DFT results

rock-salt KBr was studied in HSE06 hybrid DFT, where its unit-cell parameter a equals 6.670 Å. When it is measured, a = 6.59 Å (rock salt, single crystal, X-ray diffraction).
tetragonal CuAu<sub>5</sub>Sn<sub>4</sub> (I4) was studied in r2SCAN meta-GGA, where its unit-cell parameter a equals 8.539 Å, its c-axis lattice parameter equals 5.694 Å, its ρ equals 12.19 g/cc, its average nearest-neighbor distance equals 2.725 Å and its shortest interatomic distance equals 2.653 Å.